Calculated properties

Within PET-OMat-S (machine-learned potential), tetragonal RbCoSe₂ (I-4m2, #119) is found to have a C44 of 20.33 GPa, a Hill-averaged Poisson ratio of 0.300, an aggregate compressional wave velocity VP of 3.525 km s⁻¹, a polycrystalline transverse sound velocity of 1.883 km s⁻¹ and a Debye temperature (elastic) of 212.3 K.
Within HISS, tetragonal Pr₂Ti₂O₅S₂ (I4/mmm, #139) is found to have a magnetic moment per atom of 0.36 μB per atom.